## trigonal Au7P10I in P-31m
HSE06+SOC results
undoped carriers of each sign (600 K): 2.8e+16 per cm³
undoped carriers of each sign (900 K): 7.2e+17 per cm³

## ErZnAsO in P4/nmm
r²SCAN+SOC results
undoped carriers of each sign (900 K): 2.8e+16 per cm³

## orthorhombic SrYAgSe2S in Cmcm
r²SCAN+SOC results
undoped carriers of each sign (900 K): 1.2e+15 per cm³

## Cu2HgSnTe2Se2 in C2
HSE06+SOC results
undoped carriers of each sign (300 K): 9.6e+15 per cm³
undoped carriers of each sign (600 K): 5e+17 per cm³
undoped carriers of each sign (900 K): 3.1e+18 per cm³

## Bi3SbTe6 in R-3m
r²SCAN+SOC results
remark: The undoped crystal's own electrons and holes change the coefficient by 10 μV/K or more up to 10¹⁹ per cm³ at 300 K, up to 10²⁰ at 600 K and up to 10²⁰ at 900 K, and the second set's often at heavier doping and lower temperature too. Those values hang on the gap, and on giving electrons and holes the same relaxation time. r2SCAN usually makes a gap too narrow. HSE06 gives these bands a gap of 0.12 eV
undoped carriers of each sign (300 K): 1.8e+18 per cm³
undoped carriers of each sign (600 K): 1.6e+19 per cm³
undoped carriers of each sign (900 K): 4.3e+19 per cm³

## tetragonal Al2CS in P-4m2
HSE06+SOC results
undoped carriers of each sign (600 K): 2.6e+14 per cm³
undoped carriers of each sign (900 K): 2.9e+16 per cm³

## NbSiAs in P4/nmm
HSE06+SOC results
undoped carriers of each sign (300 K): 3.6e+20 per cm³
undoped carriers of each sign (600 K): 4.8e+20 per cm³
undoped carriers of each sign (900 K): 6.4e+20 per cm³

## trigonal Mg2Ga2Se5 in P-3m1
r²SCAN+SOC results
remark: The undoped crystal's own electrons and holes change the coefficient by 10 μV/K or more up to 10¹⁸ per cm³ at 900 K, and the second set's often at heavier doping and lower temperature too. Those values hang on the gap, and on giving electrons and holes the same relaxation time. r2SCAN usually makes a gap too narrow. HSE06 gives these bands a gap of 1.24 eV
undoped carriers of each sign (600 K): 7.3e+15 per cm³
undoped carriers of each sign (900 K): 2.2e+17 per cm³